Simulation summary

We ran PBEsol on a C atom occupying a N lattice site (site 2 of 7) in Y<sub>3</sub>Sc<sub>2</sub>Al<sub>2</sub>N<sub>7</sub> (space group R3m) (1 in every 21 substituted) and found that its calculated E<sub>LUMO</sub> − E<sub>HOMO</sub> is 0.000 eV.
We ran LDA on an In atom occupying a Cd lattice site (next to 1 Se and 3 Te) in Cd<sub>5</sub>SSe<sub>2</sub>Te<sub>2</sub> (space group R3m) (dopant: In, 20%) and found that its calculated E<sub>LUMO</sub> − E<sub>HOMO</sub> is 0.000 eV.
When a Re atom occupying a Mo lattice site (next to 6 Te) in MoSTe (space group P-3m1) (dopant: Re, 8.33%) is calculated with PBE+D3(BJ), the calculated E<sub>LUMO</sub> − E<sub>HOMO</sub> is 0.000 eV.
When NiZrF<sub>6</sub> (space group Fm-3m) is calculated with PBEsol+U, the calculated E<sub>LUMO</sub> − E<sub>HOMO</sub> is 5.087 eV.
When InGaPSb (space group R3m) (at a (0001) biaxial strain of -0.75%, indices referred to the ordered structure's axes) is calculated with PBEsol, the calculated E<sub>LUMO</sub> − E<sub>HOMO</sub> is 0.000 eV.
When a Pb atom occupying a Ga lattice site (site 2 of 3) in Ga<sub>3</sub>AlS<sub>6</sub> (space group R3) (1 in every 9 substituted) is calculated with PBE, the calculated E<sub>LUMO</sub> − E<sub>HOMO</sub> is 0.000 eV.
When an Al atom occupying a Ge lattice site (site 3 of 3) in Ge<sub>3</sub>Si<sub>5</sub> (space group P3m1) (1 in every 12 substituted) is calculated with GFN1-xTB (tight binding), the calculated E<sub>LUMO</sub> − E<sub>HOMO</sub> is 0.000 eV.
When a Ge atom occupying a P lattice site (site 4 of 4) in Ga<sub>3</sub>P<sub>2</sub>Sb (space group P3m1) (1 in every 12 substituted) is calculated with PBE (remark: doubtful), the calculated E<sub>LUMO</sub> − E<sub>HOMO</sub> is 0.000 eV.
We ran PBE on a Sb atom occupying a S lattice site (next to 4 Cd) in MgCd<sub>2</sub>S<sub>3</sub> (space group Pmn2<sub>1</sub>) (dopant: Sb, 16.7%) and found that its calculated E<sub>LUMO</sub> − E<sub>HOMO</sub> is 0.000 eV.
When a P atom occupying a S lattice site (site 2 of 7) in WMo<sub>3</sub>S<sub>7</sub>Se (space group P3m1) (1 in every 28 substituted) is calculated with r2SCAN+D3(BJ)-ATM, the calculated E<sub>LUMO</sub> − E<sub>HOMO</sub> is 0.000 eV.
When a P atom occupying a Se lattice site (site 2 of 2) in PtPdSe<sub>4</sub> (space group P2<sub>1</sub>/c) (1 in every 16 substituted) is calculated with LDA, the calculated E<sub>LUMO</sub> − E<sub>HOMO</sub> is 0.000 eV.
We ran LDA on Ge<sub>3</sub>Sc<sub>6</sub>Sb<sub>6</sub>As<sub>2</sub>Te<sub>19</sub> (space group P31m) (widely separated impurity pair) and found that its calculated E<sub>LUMO</sub> − E<sub>HOMO</sub> is 0.000 eV.
When SnPb<sub>2</sub>Se<sub>2</sub>Te (space group C2/m) is calculated with LDA, the calculated E<sub>LUMO</sub> − E<sub>HOMO</sub> is 0.017 eV.
We ran PBE on a neutral Cu interstitial in SnSi3CGe3 (space group R3m) (32-atom cell) and found that its calculated E<sub>LUMO</sub> − E<sub>HOMO</sub> is 0.000 eV.
We ran HSE06+D3(BJ) on Te substituting for Br in demicheleite-(Br) (BiSBr) (space group Pnma) (12.5% Te) and found that its calculated E<sub>LUMO</sub> − E<sub>HOMO</sub> is 0.912 eV, its total spin moment per cell is 1 μB and its highest spin moment of any atom is 0.456 μB.
We ran rev-vdW-DF2 on SnSe (space group I4/mmm) (with +0.75% equibiaxial strain applied parallel to (001)) and found that its calculated E<sub>LUMO</sub> − E<sub>HOMO</sub> is 0.000 eV.
We ran r2SCAN+rVV10 on Pb2SnSe3 (space group P-1) (remark: doubtful: the k-points may have missed a band edge, or a crossing of bands) and found that its calculated E<sub>LUMO</sub> − E<sub>HOMO</sub> is 0.094 eV.
When a Sn atom occupying a Sb lattice site in Ca<sub>4</sub>Sb<sub>2</sub>Se (space group P-6m2) (dopant: Sn, 25%) is calculated with rSCAN, the calculated E<sub>LUMO</sub> − E<sub>HOMO</sub> is 0.132 eV.
When an In atom occupying a Cd lattice site (next to 3 S and 1 Se) in HgCd<sub>2</sub>S<sub>2</sub>Se (space group P3m1) (dopant: In, 25%) is calculated with HSE06+D3(BJ), the calculated E<sub>LUMO</sub> − E<sub>HOMO</sub> is 0.000 eV.
We ran PBEsol on an In atom occupying a Hg lattice site in stannite-type Cu<sub>2</sub>HgGeS<sub>4</sub> (+1.5% biaxial strain in the (001) plane, 1/4 doping) and found that its calculated E<sub>LUMO</sub> − E<sub>HOMO</sub> is 0.000 eV.
When a Mn atom occupying a Si lattice site (next to 1 Ge and 3 Si) in SiGe (space group R3m) (biaxially strained by +2.4% in the (0001) plane ({111} in cubic notation), 25% replaced by manganese) is calculated with BLYP, the calculated E<sub>LUMO</sub> − E<sub>HOMO</sub> is 0.000 eV.
When a Cl atom occupying a S lattice site (site 3 of 3) in Hf<sub>2</sub>ZrS<sub>3</sub>Se<sub>3</sub> (space group P3m1) (1 in every 12 substituted) is calculated with LDA, the calculated E<sub>LUMO</sub> − E<sub>HOMO</sub> is 0.000 eV.
When a neutral As interstitial in Ga<sub>2</sub>Al<sub>2</sub>P<sub>3</sub>As (space group Pm) (periodic cell with 32 atoms) is calculated with PBE+D3, the calculated E<sub>LUMO</sub> − E<sub>HOMO</sub> is 0.000 eV.
When a neutral S vacancy defect in pyrite FeS<sub>2</sub> (space group Pa-3) (periodic cell with 24 atoms) is calculated with LDA, the calculated E<sub>LUMO</sub> − E<sub>HOMO</sub> is 0.126 eV.